We ran r²SCAN on the Gd2Cu2Cd (100) surface (space group P4/mbm) (terminated by half a plane of Cd over Cu) and found that its E_surf is 1.3 J/m2.

When the (100) surface of Mo2N (space group Pbcn) (ending in half a plane of N over 2 Mo) is calculated with r²SCAN, the E_surf is 2.3 J/m2.